Simulation summary

| Formula | Functional | Remark | Calculated Tauc gap [eV] | Refractive index at 633 nm |
|---|---|---|---|---|
| a-Al2O3-SrO (molar ratio 63.9:36.1) | r²SCAN with HSE06's shift | a learned potential made the glass | 5.322 | 1.678 |
| a-SiO2-B2O3 (molar ratio 74.2:25.8) | r²SCAN with HSE06's shift | a learned potential made the glass | 8.287 | 1.471 |